Computed values

TASK run on As_Si near the interface of SiO2 with the polar (0001) and (000-1) faces of 4H-SiC, 2.5 Å into the amorphous SiO2 from interface 2, the C face, (000-1), of 4H-SiC against SiO2, at a site bonded to 1 C + 3 O (remark: one site in one model; the same calculation in HSE06 missed its lab check) finished: (0/-1) charge transition level above the VBM of 4H-SiC = 1.86 eV